We ran PBEsol on the (010) facet of NbRu3Ni2Al4 [Amm2] (8.4-Å-thick slab) and found that its surface energy γ is 2.26 J/m².
We ran BEEF-vdW on the (110) facet of TiNb2Cu [P4mm] (9.2-Å-thick slab) (remark: doubtful: it includes the strain energy of another functional's geometry) and found that its surface energy γ is 2.04 J/m².
When the (110) facet of Ti2MoNi [P4/mmm] (6.6-Å-thick slab) is calculated with r2SCAN, the surface energy γ is 2.30 J/m².
We ran SOGGA on the (10-10) facet of Pb5SnS4Se2 [P-3m1] (7.3-Å-thick slab) (remark: doubtful: it includes the strain energy of another functional's geometry) and found that its surface energy γ is 0.41 J/m².
When the (001) facet of SrAuSn2 [Cmcm] (4.6-Å-thick slab) is calculated with PBEsol, the surface energy γ is 0.71 J/m².
We ran LAK on the (110) facet of RaSrCdSb2 [Cmc2_1] (9.4-Å-thick slab) (remark: doubtful: it includes the strain energy of another functional's geometry) and found that its surface energy γ is 0.65 J/m².
We ran r2SCAN on the (110) facet of Rh2AgZn3 [P4/mmm] (8.6-Å-thick slab) and found that its surface energy γ is 1.56 J/m².
We ran HSE06 on the (110) facet of Rb2Te5 [C2/m] (6.7-Å-thick slab) and found that its surface energy γ is 0.11 J/m².